Au3Ag2Zn2 in C2/m | r²SCAN | minimum interatomic distance: 2.735 Å
Ta3V2C5 in C2/m | r²SCAN | minimum interatomic distance: 2.074 Å
PtGeSb in P2_1/c | r²SCAN | minimum interatomic distance: 2.495 Å
Zr4N5 in C2/m | r²SCAN | minimum interatomic distance: 2.101 Å
ordered Mg0.5Cd0.5Se in Cm | HSE06 | minimum interatomic distance: 2.576 Å
Ba3Cu4Sb4 in C2/m | r²SCAN | minimum interatomic distance: 2.576 Å
ScSe2 in C2/m | HSE06 | minimum interatomic distance: 2.367 Å
In2AlP3 in Cm | HSE06 | minimum interatomic distance: 2.372 Å
BiAs3Se6 in P2_1/m | PBEsol | minimum interatomic distance: 2.437 Å
Rb2IrO2F4 in C2/m | r²SCAN | minimum interatomic distance: 1.780 Å
Mg13Mn in C2/m | r²SCAN (remark: not the ground state) | minimum interatomic distance: 2.867 Å
LaGa3 in C2/m | r²SCAN | minimum interatomic distance: 2.478 Å
La3PtCu in C2/m | r²SCAN | minimum interatomic distance: 2.518 Å
HgZn3SSe3 in Cm | HSE06 | minimum interatomic distance: 2.356 Å
AgSbS2 in P2/c | HSE06 | minimum interatomic distance: 2.443 Å
PtNi2Ag3O6 in C2/m | r²SCAN | minimum interatomic distance: 2.001 Å
wolframite-type ScTaO4 in P2/c | HSE06 | minimum interatomic distance: 1.889 Å
Pb3SnS4 in C2/m | r²SCAN | minimum interatomic distance: 2.926 Å
PbGe2F6 in C2/m | r²SCAN | minimum interatomic distance: 1.843 Å
AuAg5Zn6 in C2/m | r²SCAN | minimum interatomic distance: 2.693 Å
NiFe2Se4 in C2/m | r²SCAN (remark: doubtful) | minimum interatomic distance: 2.459 Å
CuSbS2 in C2/c | PBEsol | minimum interatomic distance: 2.263 Å
O'3-NaNiO2 in C2/m | r²SCAN | minimum interatomic distance: 1.900 Å
Ga2S2Te in Cc | HSE06 | minimum interatomic distance: 2.216 Å
IrIn in C2/m | PBEsol | minimum interatomic distance: 2.666 Å
Nb2Al3 in C2/m | r²SCAN | minimum interatomic distance: 2.684 Å
Hf2TiN2 in C2/m | r²SCAN | minimum interatomic distance: 2.044 Å
CdGa2GeO6 in C2/c | r²SCAN | minimum interatomic distance: 1.749 Å
Ni2AuCu8 in C2/m | r²SCAN | minimum interatomic distance: 2.462 Å
CoNi2 in C2/c | r²SCAN | minimum interatomic distance: 2.440 Å
Pt5Ni4 in C2/m | r²SCAN | minimum interatomic distance: 2.616 Å
Sc4NS in C2/m | r²SCAN | minimum interatomic distance: 2.228 Å